wurtzite GaN [P63mc], Li on Ga's site next to interstitial Be, charge +1, spin 1/2, about Cs symmetry, nucleus: Ga with 4 N at 1.89 to 2.03 Å and 1 Li at 2.28 Å, 2.03 Å from the atom with the most spin; HSE06 (remark: the isotropic part lacks core polarization); principal value of A(⁶⁹Ga) closest to zero -83.7 MHz; ⁶⁹Ga A-tensor eigenvalue of intermediate magnitude -94.3 MHz; gallium-69 hyperfine parameter along the principal axis of strongest coupling -96.8 MHz